Compound; Symmetry; Case; Functional; Remark; Result
tetragonal Al3BN2P2; P-4m2; uniaxial strain ∥ [001]: +2.4%; DFT (LDA); -; "E_strain 3.285 meV/atom; uniaxial stress (tension positive) 3.533 GPa"
blue gold (AuIn2); -; -2% equibiaxial strain in (001); DFT-PBEsol; doubtful; E_strain 3.899 meV/atom
rock-salt sodium bromide; -; +3% equibiaxial strain in (111); PET-MAD-S 1.6 (machine-learned potential); -; "E_strain 5.585 meV/atom; average in-plane normal stress (+ tensile, − compressive) 1.070 GPa"
trigonal SrGaSiH; P3m1; +3.6% equibiaxial strain in (0001); PET-OMat-S (machine-learned potential); -; "E_strain 21.22 meV/atom; average in-plane normal stress (+ tensile, − compressive) 4.666 GPa"
trigonal GaBPSb; P3m1; biaxially strained by +4.5% in the (0001) plane, cell otherwise fixed; DFT (r2SCAN); -; "E_strain 52.76 meV/atom; average in-plane normal stress (+ tensile, − compressive) 8.880 GPa"
tetragonal KLiSe; P4/nmm; -0.75% equibiaxial strain in (110); PET-MAD-S 1.6 (machine-learned potential); -; "E_strain 0.510 meV/atom; average in-plane normal stress (+ tensile, − compressive) -0.439 GPa"
trigonal CaCd2P2; P-3m1; +2.4% equibiaxial strain in (0001); DFT-PBEsol; -; "E_strain 10.23 meV/atom; average in-plane normal stress (+ tensile, − compressive) 3.201 GPa"
B3 aluminum arsenide; -; uniaxial strain ∥ [001]: -0.5%; GFN1-xTB (tight binding); -; "E_strain 0.075 meV/atom; uniaxial stress (tension positive) -0.230 GPa"